First-principles data

compound; space group; system; functional; result
SnPbBr2I2; Pm; ε_biax = +1.6% in the (001) plane; rev-vdW-DF2; "first-shell Sn bond distance (max.) 3.262 Å; perpendicular strain ε⊥ along the (001) normal -1.784 %"
SnPbTe2; Pmma; -; DFT (r2SCAN); first-shell Sn bond distance (max.) 3.228 Å
Si4CSn3; Pm; uniaxial strain ∥ [010]: +1%; DFT (r2SCAN); "first-shell Sn bond distance (max.) 2.771 Å; average strain perpendicular to the loading direction -0.237 %"
SnV3Nb3Ge; Pmm2; uniaxial strain ∥ [010]: -2.4%; DFT-PBE; "first-shell Sn bond distance (max.) 2.882 Å; average strain perpendicular to the loading direction 0.717 %"